DFT results

Formula & Symmetry & Case & Theory & Remark & Static permittivity & expt. \\
\hline
CdCl2O2PbSr & Cm & - & DFT-PBEsol & - & 15.0 & - \\
CuInSiS4 & I-4 & +1% biaxial strain in the (001) plane, other dimensions held & DFT-PBEsol & - & 10.1 & - \\
NaGaIn2Cl6 & R-3 & - & DFT-PBEsol & - & 18.3 & - \\
Rb3Sc2AlSb3H3 & R3 & - & DFT-r2SCAN & - & 9.5 & - \\
Mg2AlBiO6 & R3 & - & DFT-r2SCAN & - & 10.8 & - \\
GeIn4O14Si3 & Pm & - & DFT-PBEsol & - & 11.7 & - \\
AlMg2NaS4 & I-42m & -2.4% biaxial strain parallel to (100) & r²SCAN+D3(BJ) & - & 6.3 & - \\
Tl2MgF4 & I4/mmm & - & DFT-PBEsol & - & 31.3 & - \\
B3 CaO & - & - & DFT-r2SCAN & - & 6.7 & CaO (NaCl type, Fm-3m): static permittivity = 12 \\
O6SSnSr & P312 & - & DFT-r2SCAN & - & 10.4 & - \\
KNa2OPS3 & Cm & +1.5% biaxial strain parallel to (001) & DFT-PBEsol & - & 8.0 & - \\
SeZn & - & uniaxial strain ε = -1.5% along [001] & DFT (LDA) & doubtful & 10.0 & unstrained SeZn (F-43m): static permittivity = 9.2 (300 K) \\
ZnAgAsO4 & Cmcm & - & r²SCAN+D3(BJ) & - & 21.8 & - \\
SrCaTi2N4 & P4mm & - & DFT-PBEsol & doubtful & 38.7 & - \\
AlGaSrTe4 & P4/nbm & fixed BaGaAlTe4 cell & DFT-PBEsol & doubtful & 13.3 & - \\
NbO5V & Ama2 & +1.2% biaxial strain parallel to (001) & DFT-PBEsol & - & 11.9 & - \\